{"formula": "Gd3NCl6", "sg": "P-1", "xc": "PBE+U", "a-axis lattice constant [Å]": 7.184, "b [Å]": 8.266, "cell parameter along the c axis [Å]": 9.942}